[DFT-PBE] SrLi4S2Br2 (P4/mmm, no. 123): volume per atom = 23.9 Å³/atom
[DFT (LDA)] TiGeO4 (Cmmm, no. 65): computed smallest valence-to-conduction band gap at the same k-point = 1.079 eV
[DFT-PBE] FeSi-type ruthenium monosilicide, -3% strain applied along the [111] axis: strain energy = 13.23 meV atom⁻¹, longitudinal stress in uniaxial tension (+) or compression (−) = -10.78 GPa
[PET-OMAD-S (machine-learned potential)] HfSiGe2 (P-4m2, no. 115): enthalpy of formation = 0.35 eV/atom